Q: What does r²SCAN+rVV10 give for the reaction O-SiMe(OMe)2* + H2O → O-SiMe(OH)(OMe)* + MeOH (co-reactant's ligand exchange; following O-H* + SiMe(OMe)3 → O-SiMe(OMe)2* + MeOH; the grafted Si is bonded to one O of the surface) on amorphous SiO2 with 4.1 OH per nm² (1.45 nm² cell) (remark: this method missed its lab check on barriers; one patch of a glass that a learned potential made)?
A: The activation energy with respect to the adsorbed reactant is 1.07 eV, the relative energy of the transition state (zero = separated reactants) is 0.52 eV and the reverse barrier from the adsorbed products is 0.80 eV.

Task: estimate the rev-vdW-DF2//r²SCAN+rVV10 result for the reaction SiH3CH3(g) → SiH2CH3* + H* (dissociative adsorption) at the two atoms of one dimer (bare Si and bare Si) on otherwise Cl-terminated Si(001)-(2×1) (lateral cell area of 2.36 nm²) (remark: r2SCAN+rVV10 missed its lab check on barriers).
Answer: activation energy with respect to the adsorbed reactant 0.34 eV, relative energy of the transition state (zero = separated reactants) -0.39 eV and activation energy of the reverse reaction 1.90 eV

Task: estimate the HSE06-D3(BJ)//r²SCAN+rVV10 with a ωB97M-V cluster correction result for the etch step (*N)2(*NH)GeF + HF(g) → (*N)2GeF2···*NH2 (HF adding across the Ge-N back bond (to *NH); Ge in place of the reacting Si atom) on β-Si3N4(0001) with 6.0 × 10¹⁴ NH2/cm² and 6.0 × 10¹⁴ NH/cm² (1.50 nm² slab model) (remark: r2SCAN+rVV10 missed its lab check on barriers; a higher saddle may lie on the way).
Answer: reaction barrier measured from the adsorbed initial state 1.15 eV, transition state energy ETS referenced to the free reactants 0.43 eV and reverse barrier height 0.46 eV

Task: estimate the r²SCAN+rVV10 result for the reaction PH3(g) + H* → PH2* + H2(g) (exchange with a surface group; the two bonds swap partners) at a surface Si atom on hydrogen-passivated silicon (001) 2×1 surface with one buried Ge atom just under the reaction site (lateral cell area of 2.36 nm²) (remark: not checked against measurements).
Answer: activation energy with respect to the adsorbed reactant 2.09 eV, relative energy of the transition state (zero = separated reactants) 1.89 eV, reverse barrier from the adsorbed products 2.19 eV and overall activation energy, largest rise from any state to a later one, with desorption included 2.09 eV